crystal; space group; case; functional; result
Ta2NbMn8Al; P3m1; -; GGA-PBE; magnetic moment per atom 0.0 μ_B/atom
ordered Mg₀.₅Cd₀.₅SnO₃; R3; -; HSE06@PBE; calculated minimum direct energy gap 3.231 eV
Cd₅ZnS₅Se; P2; -; r²SCAN; orientationally averaged effective hole mass (harmonic average) 0.364 mₑ
CrVBi₂ intermetallic; P3̄m1; +1.6% isotropic strain within the (0001) plane; SCAN; "density of states N(E) averaged over approximately E_F ± 0.2 eV 0.500 states/eV per atom; average Fermi velocity 3.169 10⁵ m/s; near-E_F spin polarization 65.28 %; maximum local spin moment 3.281 Bohr magnetons"